DFT results

Task: estimate the ωB97M-V//r2SCAN+rVV10 result for the reaction Al* + 3 F* + 3 Sn(acac)2(g) → Al(acac)3(g) + 3 SnF(acac)(g) at the added Al atom (originally bonded to 5 F) on α-AlF3(01-12) plus one AlF3 unit (1.92 nm² cell) (remark: r2SCAN+rVV10 missed its lab check on which materials etch).
Answer: net reaction energy per atom removed 1.53 eV

Q: What does r2SCAN+rVV10 give for the etch reaction HfF4(s) + iPrOH(g) → HfF3(OiPr)(g) + HF(g) of HfF4 bulk (C2/c)?
A: The net reaction energy per atom removed is 3.07 eV.

Task: estimate the RPBE//r2SCAN+rVV10 result for the reaction Al* + 3 F* + 2 PMe3(g) → Al vacancy + AlF3(PMe3)2(g) at a top Al atom (originally bonded to 3 O and 3 F) on surface-fluorinated α-Al2O3(0001), 15.3 F nm⁻² (1.37 nm² cell) (remark: not checked against measurements).
Answer: net reaction energy per atom removed 0.84 eV